First-principles data

MgAl2Se4 (Ima2, #46), C2 order; SCAN (remark: doubtful: it includes the strain energy of another functional's geometry); configurational energy (P-42m ordering taken as zero): 30.93 meV/atom
LiAg2TaSe4 (P222, #16); DFT-HSE06 (remark: doubtful: it includes the strain energy of another functional's geometry); configurational energy (P-42m ordering taken as zero): 81.31 meV/atom